Relaxed structures from a DFT study of Cl on O's site next to F on O's site in Al2O3 (R-3c)

They can include metastable forms, forms that only their symmetry keeps from distorting, and reference structures, such as a clean host or a free molecule. Many lattices were held, and may come from another functional. Learned potentials proposed many of the starting structures, and made any amorphous part.

A supercell with the defect (76 Al, 1 Cl, 1 F and 112 O atoms, charge -1, net moment 1 μB), relaxed in HSE06:
190
Lattice="4.7596 10.9917 -4.3321 7.1393 -9.6178 -4.3321 -11.8989 -1.374 -4.3321" pbc="T T T"
Al 0.01 -0.004 -11.076
Al 0.023 -2.772 -10.604
Al -2.372 1.387 -10.588
Al 2.382 1.381 -10.585
O -3.113 -5.385 -9.754
O -0.898 -4.149 -9.78
O -3.058 -2.898 -9.835
O -0.691 -1.267 -9.779
O -3.286 0.011 -9.772
O 1.659 -2.878 -9.743
O 4.02 -1.269 -9.739
O 1.463 0.001 -9.749
O 6.194 0.016 -9.73
O -0.721 1.265 -9.742
O 4.016 1.262 -9.736
O -3.103 2.862 -9.736
O 1.645 2.858 -9.744
O -0.923 4.129 -9.75
O -3.112 5.386 -9.742
Al -2.345 -1.383 -9.057
Al -4.761 -5.478 -8.901
Al 0.015 -5.493 -8.912
Al 2.387 -1.382 -8.905
Al 7.144 -1.355 -8.919
Al -4.759 2.726 -8.895
Al 4.768 2.743 -8.902
Al 0.003 2.758 -8.911
Al -2.368 6.891 -8.909
Al -2.361 -4.145 -8.461
Al -4.782 -8.22 -8.413
Al 2.405 -4.132 -8.429
Al -4.782 -0.074 -8.352
Al 0.026 0.001 -8.431
Al 4.769 0.007 -8.42
Al 9.518 0.011 -8.404
Al -2.388 4.137 -8.433
Al 2.383 4.118 -8.424
Al -4.773 8.226 -8.42
O -3.598 -1.597 -7.804
O -6.636 0.024 -7.813
O -1.472 -2.737 -7.665
O -3.854 -9.608 -7.578
O -6.409 -8.345 -7.56
O -1.682 -8.343 -7.566
O -4.041 -6.754 -7.571
O 0.722 -6.76 -7.577
O -6.228 -5.484 -7.581
O -1.453 -5.503 -7.581
O 3.317 -5.486 -7.566
O -4.024 -4.253 -7.608
O 0.776 -4.271 -7.585
O 5.484 -4.21 -7.582
O -6.425 -2.609 -7.576
O 3.118 -2.638 -7.582
O 7.858 -2.638 -7.589
O 0.952 -1.379 -7.593
O 5.682 -1.366 -7.576
O 10.465 -1.373 -7.585
O -1.604 -0.123 -7.595
O 3.108 -0.113 -7.587
O 7.866 -0.106 -7.566
O -4.011 1.454 -7.566
O 0.73 1.493 -7.586
O 5.486 1.487 -7.564
O 10.264 1.491 -7.564
O -6.216 2.75 -7.577
O -1.441 2.772 -7.594
O 3.299 2.753 -7.59
O 8.07 2.759 -7.57
O -4.021 3.982 -7.576
O 0.73 4.015 -7.583
O 5.485 4.012 -7.579
O -6.402 5.593 -7.585
O -1.651 5.602 -7.585
O 3.109 5.601 -7.583
O -3.855 6.847 -7.578
O 0.932 6.863 -7.59
O -6.403 8.122 -7.58
O -4.051 9.727 -7.582
O -1.689 8.096 -7.539
Al -4.736 -2.751 -6.751
Al 9.524 -2.751 -6.773
Al -7.208 1.384 -6.778
Al -2.311 1.416 -6.791
Al 2.377 1.38 -6.755
Al -7.142 -6.858 -6.734
Al -2.392 -6.861 -6.732
Al 2.377 -6.858 -6.704
Al 0.108 -2.798 -6.75
Al 4.763 -2.733 -6.736
Al 7.146 1.391 -6.716
Al -4.754 5.461 -6.744
Al -0.002 5.504 -6.747
Al 4.758 5.489 -6.74
Al -2.399 9.607 -6.717
F -5.026 -0.75 -6.589
Al -2.228 -1.614 -6.476
Al 2.431 -9.608 -6.333
Al -4.762 -5.487 -6.26
Al 0.001 -5.519 -6.259
Al -7.368 -1.398 -6.266
Al 2.389 -1.356 -6.26
Al 7.148 -1.375 -6.27
Al 4.761 2.74 -6.25
Al -9.539 2.761 -6.26
Al 0.01 2.763 -6.253
Al -2.388 6.868 -6.26
Al 2.38 6.866 -6.256
Al 4.757 -5.467 -6.233
Al -4.779 2.682 -6.223
Al 7.133 6.855 -6.249
O -3.227 -2.825 -5.521
O -8.058 0.21 -5.468
O 3.774 1.364 -5.473
O 4.057 -9.727 -5.351
O 1.647 -8.133 -5.396
O 6.399 -8.109 -5.402
O -0.924 -6.876 -5.414
O 3.852 -6.819 -5.353
O -3.108 -5.621 -5.415
O 1.652 -5.606 -5.408
O 6.401 -5.579 -5.396
O -5.494 -4.007 -5.437
O -0.699 -4.034 -5.411
O 4.032 -3.988 -5.406
O -8.17 -2.817 -5.423
O 1.486 -2.757 -5.424
O 6.217 -2.732 -5.413
O -10.289 -1.493 -5.408
O -0.693 -1.521 -5.45
O 4.028 -1.47 -5.417
O 1.62 0.113 -5.425
O 6.423 0.105 -5.397
O -5.802 1.329 -5.427
O -10.485 1.404 -5.403
O -0.929 1.388 -5.415
O -3.107 2.625 -5.388
O 1.635 2.648 -5.421
O 6.428 2.644 -5.437
O -7.9 2.679 -5.421
O -5.471 4.206 -5.413
O -0.737 4.24 -5.417
O 4.027 4.225 -5.415
O -3.298 5.49 -5.416
O 1.45 5.492 -5.426
O 6.218 5.483 -5.411
O 4.032 6.742 -5.419
O -0.728 6.763 -5.419
O 6.364 8.327 -5.428
O 3.85 9.619 -5.405
O 1.696 8.316 -5.342
Cl -3.201 -0.069 -5.241
Al -5.558 -0.519 -4.884
Al 4.749 -8.232 -4.557
Al -2.373 -4.138 -4.58
Al 2.387 -4.128 -4.562
Al -9.59 0.01 -4.559
Al -0.026 -0.005 -4.58
Al 4.735 0.034 -4.597
Al -2.379 4.138 -4.569
Al 2.368 4.13 -4.577
Al 4.744 8.231 -4.574
Al 2.379 -6.876 -4.08
Al -0.008 -2.766 -4.104
Al 4.756 -2.725 -4.083
Al -7.199 1.42 -4.101
Al 2.347 1.381 -4.108
Al -0.01 5.513 -4.097
Al 4.765 5.485 -4.097
Al -4.736 -2.692 -4.012
Al -2.386 1.475 -3.906
O 0.921 -4.13 -3.253
O 3.094 -2.868 -3.253
O 0.695 -1.272 -3.266
O 3.212 -0.036 -3.263
O 3.041 2.893 -3.27
O 3.103 5.389 -3.271
O 3.102 -5.382 -3.233
O -1.642 -2.868 -3.248
O -6.289 0.006 -3.245
O -1.435 0.026 -3.2
O 0.715 1.279 -3.245
O -1.619 2.924 -3.214
O 0.902 4.148 -3.247
O -3.961 1.345 -3.081
O -3.983 -1.368 -3.001
Al 2.301 -1.422 -2.412
Al 0.016 2.776 -2.383
Al -2.346 -1.388 -2.345
Al -0.016 0.022 -1.918
